DFT results

Formula, Method, Remark, Thermochemical threshold energy at 0 K [eV]
reaction CHClBr(g) + e⁻ → CClBr⁺(g) + H⁻(g) + e⁻, r2SCAN-D4//ωB97X-D3(BJ), not checked against measurements, 11.84